DFT results

ωB97X-D3(BJ) run on gaseous Co(vtms)(CO)(NO)⁺, doublet, rearranged, cation of: carbonyl(nitrosyl)(vinyltrimethylsilane)cobalt finished: shortest Co-C distance = 1.931 Å, Co-N distance = 1.784 Å